Computed values

We ran DFT (LDA) on Sn4NF4Cl in No. 8 and found that its hole mass (harmonic mean over directions) is 0.516 m_e. We ran rev-vdW-DF2 on Ga2Ge4O11 in No. 2 (with the lattice vectors of In2Ge4O11) (remark: doubtful) and found that its hole mass (harmonic mean over directions) is 3.563 m_e. We ran SCAN on titanium orthosilicate in No. 216 (remark: doubtful) and found that its hole mass (harmonic mean over directions) is 1.658 m_e. We ran optB88-vdW on KLiH2Te2 in Pm (-1.6% uniaxial strain along [001]) and found that its hole mass (harmonic mean over directions) is 0.777 m_e.